Computed values

C1 Cu1 N1 Te1 in P63mc was studied in r2SCAN, where its mean lattice thermal conductivity at 300 K equals 3.936 W/(m K), its lattice thermal conductivity across the c axis at 300 K equals 3.083 W/(m K), its lattice thermal conductivity along the c axis at 300 K equals 5.641 W/(m K) and its mean lattice thermal conductivity at 300 K with a single isotope of each element equals 3.962 W/(m K).
I6 In1 Na2 Sc1 in R3 was studied in PBEsol, where its elastic Debye temperature equals 109.6 K.